First-principles data

CsNaO3Ti (Cmcm, #63) by the study of doping limits (r2SCAN, against HSE06's band edges) -> upper limit of the Fermi level under n-type doping, measured down from the CBM 0.20 eV, VBM-referenced Fermi energy at the hole-doping limit 0.93 eV, doping limit (lesser of n-type and p-type) 0.20 eV